When an O atom (neighbours Ga at 1.86 Å (which has 4 O), Zn at 1.88 Å (4 O), Zn at 1.98 Å (4 O)) in a-InGaZnO4 at a low density of 5.53 g/cm³ (melt-quench model no. 5, without defects) is calculated with LAK ΔSCF on r²SCAN geometries (remark: not checked against measurements; a learned potential made the glass), the O 1s binding energy relative to the average for oxygen in the defect-free film is -0.16 eV.